1. MnFeCo6B4 (space group Amm2, orthorhombic): PBEsol enthalpy of mixing ΔH_mix from the Fmm2 end members MnCo3B2 and FeCo3B2 1.330 meV per atom, isotropic Poisson ratio (VRH) 0.303, longitudinal wave speed cL in a polycrystal 7.192 km/s, transverse wave speed cT in a polycrystalline solid 3.826 km/s, elastic Debye temperature θD 623.0 K